Task: estimate the r2SCAN+rVV10 on r2SCAN geometries result for one impact of a neutral 25 eV H atom on p(2×2)-reconstructed clean Si(100) with buckled dimers (normal incidence, impact line 1.79 Å from a top Si atom and 0.84 Å from another Si atom 1.4 Å below the top, slab at 0 K, at peak force on the projectile) (remark: not checked against measurements; the pseudopotentials make the closest collision's repulsion too low; one trajectory, not a mean).
Answer: potential energy U, with U = 0 for the slab at rest and the projectile infinitely far away 20.58 eV

Q: What does PBEsol on r2SCAN geometries give for one impact of a neutral 50 eV Ar atom on α-cristobalite SiO2(101) with 4.9 single silanols per nm² (incident along the normal, on a line that passes 0.60 Å from H 0.1 Å above the top and 1.31 Å from O 0.3 Å below the top, slab at 0 K, at the moment of the greatest force on the projectile) (remark: not checked against measurements; one trajectory, not a mean)?
A: The potential energy U, with U = 0 for the slab at rest and the projectile infinitely far away is 25.23 eV.

Task: estimate the PBEsol on r2SCAN geometries result for one impact of a neutral 50 eV Ar atom on clean amorphous Al₂O₃ surface (0 K slab, normal-incidence trajectory whose line lies 0.79 Å from O 0.6 Å under the top and 0.88 Å from Al 1.2 Å under the top, taken at the projectile's force maximum) (remark: not checked against measurements; one trajectory, not a mean; a learned potential made the glass).
Answer: potential energy U, with U = 0 for the slab at rest and the projectile infinitely far away 20.77 eV

Task: estimate the r2SCAN+rVV10 on r2SCAN geometries result for one impact of a neutral 25 eV Ar atom on hydroxylated monoclinic HfO2(-111), with 2.3 terminal OH and 2.3 bridging OH per nm², after adding 6.1 HF per nm² (incident along the normal, aimed at a point 0.1 Å from the highest Hf atom, on a line that passes 1.56 Å from H 0.9 Å above the top and 1.62 Å from H 0.8 Å above the top, slab at 0 K, at the moment of the greatest force on the projectile) (remark: not checked against measurements; one trajectory, not a mean).
Answer: potential energy U, with U = 0 for the slab at rest and the projectile infinitely far away 9.11 eV

Q: What does r²SCAN give for one impact of a neutral 50 eV Ar atom on rearranged NH₂/NH-functionalized a-Si₃N₄ surface (75° from the surface normal, b = 0.93 Å from H (0.8 Å below top) and b = 1.55 Å from N (1.4 Å below top), T_slab = 0 K, at the peak-force instant of the projectile) (remark: not checked against measurements; one trajectory, not a mean; a learned potential made the glass)?
A: The potential energy U, with U = 0 for the slab at rest and the projectile infinitely far away is 5.48 eV.

Task: estimate the PBEsol on r2SCAN geometries result for one impact of a neutral 25 eV He atom on clean W(100) surface (normal incidence, impact line 0.90 Å from a top W atom and 1.31 Å from another W atom 1.5 Å below the top, slab at 0 K, at peak force on the projectile) (remark: not checked against measurements; one trajectory, not a mean).
Answer: potential energy U, with U = 0 for the slab at rest and the projectile infinitely far away 19.29 eV

Task: estimate the RPBE on r2SCAN geometries result for one impact of a neutral 25 eV Ar atom on GaN(0001), with three Cl for every four top Ga atoms (incident along the normal, aimed at a point 0.1 Å from the highest Ga atom, on a line that passes 1.78 Å from Cl 1.8 Å above the top and 1.85 Å from Cl 1.8 Å above the top, slab at 0 K, at the moment of the greatest force on the projectile) (remark: not checked against measurements; one trajectory, not a mean).
Answer: potential energy U, with U = 0 for the slab at rest and the projectile infinitely far away 12.02 eV

Q: What does HSE06 on r2SCAN geometries give for one impact of a neutral 5 eV H atom on bare Si0.5Ge0.5(100), with buckled dimers (p(2×2)) (incident along the normal, on a line that passes 0.80 Å from Ge at the top and 1.81 Å from Ge 1.5 Å below the top, slab at 0 K, at the moment of the greatest force on the projectile) (remark: not checked against measurements; one trajectory, not a mean)?
A: The potential energy U, with U = 0 for the slab at rest and the projectile infinitely far away is 2.58 eV.